Calculated properties

Within transition-state theory on HSE06-D3(BJ)//r2SCAN+rVV10, the reaction [CHO2]* + HfCp(NMe2)3 → NMe2* + [CHO2]Hf(C5H5)(NMe2)2 (HfCp(NMe2)3 = (cyclopentadienyl)tris(dimethylamido)hafnium) at a full inhibitor layer of HCOOH (bound by HCOOH + OH* → CHO2* + H2O; 4.1 per nm²), less one molecule per cell, on amorphous SiO2 with 4.1 OH per nm² (1.45 nm² cell, gas at 10 Pa) (remark: not checked against measurements; from a constrained structure, not a true saddle; one patch of a glass that a learned potential made; the separated products may be too high; the slab has a lower form; with estimated vibrations) is found to have a base-10 logarithm of the per-site net rate in s⁻¹ at 150 °C, assuming no competing reactions of -4.7, a base-10 logarithm of the per-site net rate in s⁻¹ at 250 °C, assuming no competing reactions of -4.8 and a base-10 logarithm of the per-site net rate in s⁻¹ at 350 °C, assuming no competing reactions of -4.8. the gas-phase reaction CdMe2 → CdMe + Me was studied in PBE0-D3(BJ), where its d(Cd-C) to the leaving ligand in the reactant equals 2.111 Å, its summed Wiberg-Mayer bond order to the departing ligand equals 0.56, its relaxed force constant of the dissociating bond equals 196 N/m, its q$_{Bader}$(LG), reactant (LG = leaving group) equals -0.37 e and its electronic dissociation energy to frozen fragments equals 307 kJ mol⁻¹. samarium-doped Hf$_{0.5}$Zr$_{0.5}$O$_{2}$, monoclinic P21/c polymorph, 12.5% cation-site substitution, 3.12% of O sites vacant as compensation (cell and ions relaxed to zero stress, single Hf$_{14}$Zr$_{14}$Sm$_{4}$O$_{62}$ SQS cell) was studied in HSE06 (remark: not checked against measurements), where its average ion-clamped dielectric constant ε$_{∞}$ equals 4.29. Within RPBE, the (20-25) twin boundary in WC-type MoP (remark: not checked against measurements; a lower structure may exist; may depend on the cell's size) is found to have a work of separation (W$_{sep}$) of 2.80 J/m^2. Within RPBE//r2SCAN+rVV10, the reaction Zn* + F* + CF3COOH(g) → Zn(CF3COO)* + HF(g) at a top Zn atom (originally bonded to 4 F and 1 O) on fluorinated wurtzite ZnO(10-10), with 11.9 F per nm² (1.34 nm² cell) (remark: not checked against measurements; the surface is metastable, as it has a lower form) is found to have a reaction energy for uptake of the ligand of 0.62 eV. Within harmonic transition-state theory on optB88-vdW//rev-vdW-DF2, CH$_{2}$C(CH$_{2}$)OH(ads) → CH$_{2}$C(CH$_{2}$)O(ads) + H(ads) on the Cu(111) surface (remark: the same calculation in rev-vdW-DF2 missed its lab check on barriers) is found to have a log10 of the forward rate coefficient in s⁻¹ at 200 °C of 4.8, a log10 of the forward rate coefficient in s⁻¹ at 300 °C of 6.1, a log10 of the forward rate coefficient in s⁻¹ at 400 °C of 7.1 and a log₁₀(k_−1/s⁻¹), reverse step, per site with θ = 1 for each reacting adsorbate, T = 300 °C of 6.5. Cl substituting for Se in an isolated 2H-WSe$_{2}$ monolayer biaxially stretched by 4% was studied in rev-vdW-DF2 (remark: depends on the cell's size; not checked against measurements), where its defect formation energy in the neutral charge state, with chemical potentials set by Cl$_{2}$ gas and solid Se equals 0.87 eV. the gas-phase abstraction Ru(EtCp)(dmpd) + H → Ru(CH3C(CH2)CHC(CH2)CH2)(EtCp) + H2 (dmpd: 2,4-dimethylpentadienyl) was studied in r2SCAN-D4//ωB97X-D3(BJ) (remark: the same calculation in ωB97M-V missed its lab check on transition metals' reaction enthalpies), where its Δ$_{r}$H(298 K) equals -48.8 kJ mol⁻¹.